According to r2SCAN, Y₂MnIr₃ (space group R-3m) has a formation energy of -0.8 eV per atom.
According to r²SCAN+rVV10, MgCd₅Cl₁₂ (space group C2/m) has a formation energy of -1.6 eV per atom.